When the band of the Mo-F stretch of F bonded to Mo (one mode per cell) at the reacting site after the step O-MoF5* + H2O → O-MoF4(OH)* + HF (earlier: MoF6 binds at O-H and loses F as HF) on hydroxylated α-Al2O3(0001), with 15.3 bridging OH per nm² (1.4 nm² cell) is calculated with rev-vdW-DF2 (remark: the product may have lower forms), the average bond length for the stretching mode is 1.864 Å.
When the band of the O-H stretch of hydrogen-bonded OH bonded to Si (one mode per cell) at the reacting site before the step O-H* + O-HfCl3* → (O)2HfCl2* + HCl (earlier: HfCl4 binds at O-H and loses Cl as HCl) on a-SiO2 (4.1 OH/nm²) (supercell cross-section 1.5 nm²) is calculated with r2SCAN+rVV10 (remark: one small patch, and a learned potential made the glass), the average bond length for the stretching mode is 0.975 Å, the bond-projected interatomic force constant in Cartesian coordinates is 43.5 eV/Å² and the H-bond contact distance between H and O is 1.84 Å.
When the band of the Si-H stretch of SiH bonded to two Ge (one mode per cell) at the reacting site after the step H* + H* → H2(g) (with both atoms from the first of two neighbouring top atoms that aren't dimerised (SiH-H and SiH-H); each site atom also has an outer H) on H-covered Ge(001)-2×1, with its top layer of Si (supercell cross-section 2.6 nm²) is calculated with rev-vdW-DF2 (remark: the product may have lower forms), the average bond length for the stretching mode is 1.506 Å.
When the band of the N-C stretch of CH2 bonded to C and N (mixed with the N-C stretch of CH3 bonded to N; skeletal bend at Hf bonded to three N and Si; the higher in wavenumber of 2 such; 3 modes per cell) at the reacting site after the step Si-H* + Hf(NEtMe)4 → Si-Hf(NEtMe)3* + HNEtMe on Si(100)-(2×1)-H phase with all dimers doubly occupied as H–Si–Si–H (supercell cross-section 1.2 nm²) is calculated with DFT-PBEsol (remark: the product may have lower forms), the average bond length for the stretching mode is 1.449 Å.
We ran rev-vdW-DF2 on the band of the Si-N stretch of NH2 bonded to Si (mixed with the motion of the slab's own bonds; one mode per cell) at the reacting site before the step N-H* + SiMe3Cl → N-SiMe2Cl* + CH4 on NH2/NH-terminated β-Si3N4(0001) (6.0 NH2 nm⁻², 6.0 NH nm⁻²) (supercell cross-section 1.5 nm²) and found that its average bond length for the stretching mode is 1.741 Å.
When the band of the N-H stretch of NH bonded to N and two Ru (one mode per cell) at the reacting site after the step N2H4 → NHNH2* + H* (N2H4 dissociates at a bond to H) on Ru(0001) (clean) (supercell cross-section 1.0 nm²) is calculated with DFT-PBEsol (remark: the product may have lower forms), the average bond length for the stretching mode is 1.029 Å.